{"compound": "Ti3S3SeTe2", "space_group": "P31m", "method": "rVV10", "elastic modulus C33 [GPa]": 41.67, "elastic modulus C44 [GPa]": 10.48, "νH": 0.254}
{"compound": "BaRhCoAs₂ (barium rhodium cobalt arsenide)", "space_group": "I4̄m2, no. 119", "method": "HSE06", "elastic modulus C33 [GPa]": 109.6, "elastic modulus C44 [GPa]": 49.68, "νH": 0.246, "speed of sound (longitudinal, polycrystalline) [km/s]": 4.591, "speed of sound (shear waves, polycrystal) [km/s]": 2.663, "Debye temperature ΘD from the average sound velocity [K]": 324.1}
{"compound": "intermetallic Ru₄RhAl₅", "space_group": "P4/m, no. 83", "method": "GGA-PBEsol", "elastic modulus C33 [GPa]": 345.8, "elastic modulus C44 [GPa]": 130.7, "νH": 0.277, "speed of sound (longitudinal, polycrystalline) [km/s]": 6.772, "speed of sound (shear waves, polycrystal) [km/s]": 3.762, "Debye temperature ΘD from the average sound velocity [K]": 528.4}
{"compound": "ZnSc3Ru2", "space_group": "P4/mmm", "method": "GGA-PBEsol", "elastic modulus C33 [GPa]": 151.2, "elastic modulus C44 [GPa]": 50.09, "direction-averaged Drude plasma frequency [eV]": 5.612, "bare in-plane plasma frequency ωp,ab [eV]": 5.630, "free-carrier plasma energy in the c direction [eV]": 5.578, "ρ0λ averaged over transport directions [10⁻¹⁶ Ω m²]": 8.847}
{"compound": "GaAl5SbAs5", "space_group": "P3m1", "method": "GGA-PBEsol", "elastic modulus C33 [GPa]": 142.3, "elastic modulus C44 [GPa]": 29.13, "νH": 0.271, "estimated Vickers hardness (empirical correlation) [GPa]": 5.501, "speed of sound (longitudinal, polycrystalline) [km/s]": 5.335, "speed of sound (shear waves, polycrystal) [km/s]": 2.990}
{"compound": "Au2CuVTe4", "space_group": "P-42m", "method": "HISS", "elastic modulus C33 [GPa]": 47.21, "elastic modulus C44 [GPa]": 14.98, "highest Gamma-point phonon wavenumber of the calculated cell [cm⁻¹]": 285.2, "νH": 0.271, "speed of sound (longitudinal, polycrystalline) [km/s]": 2.624, "speed of sound (shear waves, polycrystal) [km/s]": 1.472}
{"compound": "LaYP₂ (lanthanum yttrium phosphide)", "space_group": "P4/mmm, no. 123", "method": "HSE12s", "elastic modulus C33 [GPa]": 190.7, "elastic modulus C44 [GPa]": 45.61, "νH": 0.221, "speed of sound (longitudinal, polycrystalline) [km/s]": 5.787, "speed of sound (shear waves, polycrystal) [km/s]": 3.465, "Debye temperature ΘD from the average sound velocity [K]": 388.6}
{"compound": "SrSnTeO₆", "space_group": "P312, no. 149", "method": "HSE06", "elastic modulus C33 [GPa]": 105.0, "elastic modulus C44 [GPa]": 39.09, "νH": 0.289, "speed of sound (longitudinal, polycrystalline) [km/s]": 5.484, "speed of sound (shear waves, polycrystal) [km/s]": 2.987, "Debye temperature ΘD from the average sound velocity [K]": 406.0}
{"compound": "MgZr6Sn", "space_group": "P-6m2", "method": "GGA-PBEsol", "elastic modulus C33 [GPa]": 183.1, "elastic modulus C44 [GPa]": 40.85, "νH": 0.303, "speed of sound (longitudinal, polycrystalline) [km/s]": 4.885, "speed of sound (shear waves, polycrystal) [km/s]": 2.599, "Debye temperature ΘD from the average sound velocity [K]": 310.5}
{"compound": "intermetallic VMo₄", "space_group": "R3̄m, no. 166", "method": "GGA-PBEsol", "elastic modulus C33 [GPa]": 398.3, "elastic modulus C44 [GPa]": 142.0, "direction-averaged Drude plasma frequency [eV]": 7.344, "bare in-plane plasma frequency ωp,ab [eV]": 7.341, "free-carrier plasma energy in the c direction [eV]": 7.349, "ρ0λ averaged over transport directions [10⁻¹⁶ Ω m²]": 7.176}
{"compound": "Cs₃LiMoWO₈", "space_group": "P3m1, no. 156", "method": "GGA-PBEsol", "elastic modulus C33 [GPa]": 34.16, "elastic modulus C44 [GPa]": 3.52, "νH": 0.335, "speed of sound (longitudinal, polycrystalline) [km/s]": 2.518, "speed of sound (shear waves, polycrystal) [km/s]": 1.254, "Debye temperature ΘD from the average sound velocity [K]": 153.9}
{"compound": "W₂GeC", "space_group": "P6₃/mmc, no. 194", "method": "GGA-PBEsol", "elastic modulus C33 [GPa]": 352.6, "elastic modulus C44 [GPa]": 115.6, "νH": 0.348, "speed of sound (longitudinal, polycrystalline) [km/s]": 5.056, "speed of sound (shear waves, polycrystal) [km/s]": 2.442, "Debye temperature ΘD from the average sound velocity [K]": 346.4}
{"compound": "intermetallic HfZrGa", "space_group": "P6₃/mmc, no. 194", "method": "HSE06", "elastic modulus C33 [GPa]": 200.1, "elastic modulus C44 [GPa]": 70.85, "νH": 0.284, "speed of sound (longitudinal, polycrystalline) [km/s]": 4.523, "speed of sound (shear waves, polycrystal) [km/s]": 2.485, "Debye temperature ΘD from the average sound velocity [K]": 305.5}
{"compound": "CaTe₂ (calcium telluride)", "space_group": "I4/mcm, no. 140", "method": "GGA-PBEsol", "elastic modulus C33 [GPa]": 59.22, "elastic modulus C44 [GPa]": 23.39, "νH": 0.262}
{"compound": "K₃H₂Cl", "space_group": "P3̄m1, no. 164", "method": "GGA-PBEsol", "elastic modulus C33 [GPa]": 26.76, "elastic modulus C44 [GPa]": 12.08, "νH": 0.231, "speed of sound (longitudinal, polycrystalline) [km/s]": 4.074, "speed of sound (shear waves, polycrystal) [km/s]": 2.409, "Debye temperature ΘD from the average sound velocity [K]": 271.5}
{"compound": "ZnHfF₆ (zinc hafnium fluoride)", "space_group": "R3̄, no. 148", "method": "GGA-PBEsol", "elastic modulus C33 [GPa]": 52.53, "elastic modulus C44 [GPa]": 8.87, "νH": -0.128, "speed of sound (longitudinal, polycrystalline) [km/s]": 2.291, "speed of sound (shear waves, polycrystal) [km/s]": 1.709, "Debye temperature ΘD from the average sound velocity [K]": 217.4}